r²SCAN and r²SCAN+rVV10 run on Ba₄SnP₄ [P4₂/nmc] finished: highest polar longitudinal optical phonon frequency = 327 1/cm
r²SCAN+U and HSE06 run on Sc₂Ti₄O₉ [Cc] finished: highest polar longitudinal optical phonon frequency = 735 1/cm